HfMoN6Zr4 (Pm, no. 6) by HLE17 → calculated band gap 0.00 eV
NiPt2Ta (I-4m2, no. 119) by GGA-PBEsol → density of states within about 0.2 eV of the Fermi level 0.384 states/eV per atom, mean Fermi velocity 4.766 10⁵ m/s, shear modulus (Hill average) 110.0 GPa, Young's modulus (Hill average) 291.5 GPa, energy relative to the Pmmn structure 65.56 meV/atom, Poisson's ratio (Hill average) 0.324
Ge2O8SiTi (Cmmm, no. 65) by r²SCAN → volume 9.2 Å³/atom
CoFe3Pt2 (P2/m, no. 10), -1.2% biaxial strain parallel to (010) by GGA-PBEsol → density of states within about 0.2 eV of the Fermi level 0.593 states/eV per atom, spin polarisation near the Fermi level -37.12 %, largest spin moment on one atom 2.785 μB, mean in-plane stress, positive in tension -4.750 GPa